{"compound": "surface reaction of adsorbed Zr(C2H5)Cl3 with adsorbed H, giving adsorbed ZrCl3 and C2H6, on the Al-terminated (110) face of D0₂₃-type ZrAl3", "method": "r2SCAN+rVV10//rev-vdW-DF2", "remark": "this method puts whole depositions too far uphill", "reaction energy relative to isolated adsorbed species, without coadsorbate interactions [eV]": 0.39}
{"compound": "CH3CCC* dissociation to CH2CCC* + H* on the CoSi2(110) surface exposing both Co and Si", "method": "optB88-vdW//rev-vdW-DF2", "remark": "not checked against measurements", "reaction energy relative to isolated adsorbed species, without coadsorbate interactions [eV]": 0.40}
{"compound": "surface step AlH2* + NiCl2* → AlH2Cl* + NiCl* on the aluminum-terminated (10-11) face of Ni2Al3", "method": "RPBE//rev-vdW-DF2", "remark": "this method puts whole depositions too far uphill", "reaction energy relative to isolated adsorbed species, without coadsorbate interactions [eV]": -0.19}
{"compound": "decomposition of CNH2* into CNH* and H* over the Mo/Si-terminated (110) facet of MoSi2 in its tetragonal phase", "method": "RPBE//rev-vdW-DF2", "remark": "not checked against measurements", "reaction energy relative to isolated adsorbed species, without coadsorbate interactions [eV]": 0.54}
{"compound": "(0001) surface of GaN with an F : top-Ga ratio of 3 : 4", "system": "etch step *GaF + *N + HF(g) + H2O(g) → *GaF-F + *N-H + H2O(g), where F is shared with Ga (HF splitting its H-F bond over GaF and N, with H2O as the proton's relay), 1.05 nm² cell, N site starting with 1.95, 1.97, 1.98 and 1.99 Å bonds to Ga", "method": "ωB97M-V//r2SCAN+rVV10", "remark": "not checked against measurements; other bonds change too; the polar slab has an unscreened field; the product isn't quite the equation's", "energy change from the separated reactants to the products as adsorbed, desorption not included [eV]": -2.11}
{"compound": "surface step Si3H8* + Cl* → SiH3SiH2SiH2* + HCl* on the Si-terminated NiSi2(111) surface carrying 8.7 preadsorbed Cl per nm²", "system": "slab area 1.15 × 10⁻¹⁴ cm² per cell", "method": "RPBE//rev-vdW-DF2", "remark": "not checked against measurements; the surface itself rearranges; the layer rearranges into a higher form than its reference, and a lower one may exist", "reaction energy relative to isolated adsorbed species, without coadsorbate interactions [eV]": 0.89}
{"compound": "loss of one H atom from adsorbed CH3NH to the Pt(111) surface, leaving CH3N* and H*", "method": "optB88-vdW//rev-vdW-DF2", "remark": "not checked against measurements", "reaction energy relative to isolated adsorbed species, without coadsorbate interactions [eV]": -0.22}
{"compound": "dissociation SiH2Cl2* → SiH2Cl* + Cl* on the mixed Ru/Si-terminated RuSi(110) surface (CsCl structure) precovered with 2.1 tmm per nm²", "system": "0.97 nm² cell, tmm: trimethylenemethane", "method": "RPBE//rev-vdW-DF2", "remark": "not checked against measurements; the surface itself rearranges; the layer rearranges into a higher form than its reference, and a lower one may exist; an adsorbed state may be short-lived; it may split as it lands", "reaction energy relative to isolated adsorbed species, without coadsorbate interactions [eV]": -0.66}
{"compound": "reaction Hf(NH2)Cp2* → HfCp2(NH)* + H* on Hf/N-terminated HfN(100)", "method": "rev-vdW-DF2", "remark": "this method puts whole depositions too far uphill; an adsorbate's ring lies on the surface, and has nearly left its metal", "reaction energy relative to isolated adsorbed species, without coadsorbate interactions [eV]": -0.44}
{"compound": "the reaction Si2H6* → 2 SiH3* on Si-terminated HfSi(210) (axes b < c < a)", "method": "RPBE//rev-vdW-DF2", "remark": "not checked against measurements; an adsorbate has partly split", "reaction energy relative to isolated adsorbed species, without coadsorbate interactions [eV]": 0.02}
{"compound": "Y2Si2O7 in non-crystalline form", "system": "reaction Si-O + HF → Si-F + H-O of one molecule with one Si-O bond, at one 1.57 Å bond of the attacked SiO4 unit, selected for low transition-state energy, the leaving O bound to 1 Si and 2 Y at 125° and 140° from the bond", "method": "PBE0-D3(BJ) on r2SCAN+rVV10 geometries", "remark": "the same calculation in r2SCAN+rVV10 missed its lab check on reaction energies; a learned potential made the glass; other bonds change too; the search is unsure in glasses with a metal; the attacked bond doesn't fully break", "net reaction energy E_rxn (reference: molecule in vacuum and empty glass matrix, negative values favorable) [eV]": -0.41}
{"compound": "Y2O3 in non-crystalline form", "system": "reaction Y-O + NH3 → Y-NH2 + H-O of one molecule with one Y-O bond, 3-bond average, typical sites", "method": "r2SCAN+rVV10", "remark": "this method missed its lab check on reaction energies; a learned potential made the glass; the search is unsure in glasses with a metal; many such bonds gave no path; at some sites the attacked bond doesn't fully break; includes a settling of the glass itself; at some sites it includes a lasting rearrangement of the glass", "net reaction energy E_rxn (reference: molecule in vacuum and empty glass matrix, negative values favorable) [eV]": 0.83}
{"compound": "Si(110):F (1 F per top Si)", "system": "etch step (*Si)(*SiF)SiF2 + F2(g) → (*SiF)SiF3 + *SiF (F2 breaking the Si-Si back bond; once the site has reacted with 1 F2), simulation box with 1.25 nm² in-plane area", "method": "HSE06-D3(BJ)//r2SCAN+rVV10", "remark": "not checked against measurements", "product energy relative to the separated reactants [eV]": -8.25}
{"compound": "reaction Ti(N(CH3)2)3(Cp)* → Ti(cyclo[CCHCHCHCH])(N(CH3)2)3* + H* on N/Ti-terminated TiN(100)", "method": "r2SCAN+rVV10//rev-vdW-DF2", "remark": "this method puts whole depositions too far uphill", "reaction energy relative to isolated adsorbed species, without coadsorbate interactions [eV]": -0.48}
{"compound": "fluorinated monoclinic ZrO2(-111), with 18.0 F per nm²", "system": "ligand transfer F* + TiCl4 → Cl* + TiFCl3, which hands Cl to a top Zr atom (originally bonded to 5 F and 3 O; already with 1 Cl in place of as many F), 1.33 nm² cell", "method": "ωB97M-V//r2SCAN+rVV10", "remark": "not checked against measurements; the ligand ends on another atom; the starting surface has a lower form; the surface is metastable, as it has a lower form", "reaction energy ΔE = E(separated products) − E(separated reactants) [eV]": 0.06, "desorption energy of the gaseous reaction product [eV]": 0.43}
{"compound": "SiF3CH3(ads) → CH3(ads) + SiF3(ads) on mixed-terminated (Si/Ti) Ti5Si3(0001)", "method": "optB88-vdW//rev-vdW-DF2", "remark": "not checked against measurements; the program warned about an electronic state", "reaction energy relative to isolated adsorbed species, without coadsorbate interactions [eV]": -0.92}
{"compound": "bare Ta(110)", "system": "reaction MoF6 → MoF5* + F* (dissociative adsorption), 1.23 nm² cell", "method": "RPBE//r2SCAN+rVV10", "remark": "not checked against measurements; other bonds change too; the path was followed in a higher electronic state", "reaction energy from separated reactants to product [eV]": -2.43}
{"compound": "dissociation of adsorbed CH3 into adsorbed CH2 and H on Ru(10-15) with 7.4 preadsorbed CH3 per nm²", "system": "slab area 1.35 × 10⁻¹⁴ cm² per cell", "method": "r2SCAN+rVV10//rev-vdW-DF2", "remark": "not checked against measurements", "reaction energy relative to isolated adsorbed species, without coadsorbate interactions [eV]": -0.27}
{"compound": "(2×1) Si0.5Ge0.5(100) with one chlorine atom chemisorbed on each atom of the surface dimers", "system": "etch step (*Ge)GeCl3 → *GeCl + GeCl2(g) (GeCl2 leaving; once the site has reacted with 2 HCl), reacting Ge with initial Ge–Cl 2.15, 2.15, 2.16 Å and Ge–Ge 2.49 Å, 2.15 Å and 2.49 Å bonds cleaved, 1.22 nm² supercell", "method": "r2SCAN+rVV10", "remark": "this method missed its lab check on desorption; includes the strain of a crowded layer; may include the relief of strain in an etched pit; one random arrangement of the alloy", "reaction energy (products separated) [eV]": 0.59, "energy required to desorb the volatile reaction product [eV]": 0.43}
{"compound": "the reaction H2O2* → 2 OH* on Mo(110) precovered with 8.9 Cl per nm²", "system": "1.12 nm² cell", "method": "rev-vdW-DF2", "remark": "not checked against measurements; an adsorbed state may be short-lived; only a state on top of the layer, and a chemisorbed one may have been missed; the layer rearranges into a higher form than its reference, and a lower one may exist", "reaction energy relative to isolated adsorbed species, without coadsorbate interactions [eV]": -4.60}
{"compound": "otherwise H-terminated Ge(001)-(2×1)", "system": "reaction I* + H* → HI(g) (recombinative desorption) at facing atoms of two dimer rows (Ge-I and Sn-H), slab model with a 2.56 nm² lateral cell", "method": "RPBE//r2SCAN+rVV10", "remark": "not checked against measurements", "reaction energy ΔE before by-product desorption, products adsorbed [eV]": 1.87}
{"compound": "BPSG with an atomic ratio B:P:Si = 3:2:14 (modeled as Si28B6P4O75)", "system": "reaction B-O + H2S → B-SH + H-O of one molecule with one B-O bond, lowest among the bonds of this kind examined", "method": "rev-vdW-DF2 on r2SCAN+rVV10 geometries", "remark": "the same calculation in r2SCAN+rVV10 missed its lab check on reaction energies; the glass is a bond-switching model", "net reaction energy E_rxn (reference: molecule in vacuum and empty glass matrix, negative values favorable) [eV]": -0.03}
{"compound": "CHCHCH(a) → CHCHC(a) + H(a) on the Al-terminated (100) face of NiAl", "method": "r2SCAN+rVV10//rev-vdW-DF2", "remark": "not checked against measurements", "reaction energy relative to isolated adsorbed species, without coadsorbate interactions [eV]": 1.07}
{"compound": "reaction SiH3CH3* → CH3* + SiH3* on Si-terminated TaSi2(10-12) precovered with 7.9 CH3 per nm²", "system": "slab area 1.53 × 10⁻¹⁴ cm² per cell", "method": "rev-vdW-DF2", "remark": "not checked against measurements; the surface itself rearranges; the layer rearranges into a lower form than its reference; an adsorbed state may be short-lived; the layer rearranges into a higher form than its reference, and a lower one may exist; the layer has a lower arrangement that the search missed", "reaction energy relative to isolated adsorbed species, without coadsorbate interactions [eV]": 0.22}